Compound & Space group & System & Method & Lowest zone-center optical phonon frequency (negative if imaginary) [cm⁻¹] \\
\hline
MoVS2Se2 & P3m1 & at 2 GPa & r2SCAN+D3(BJ) & 35.15 \\
Sn2InAg & P4/mmm & +4.5% shear strain between [100] and [001] & HISS & 23.15 \\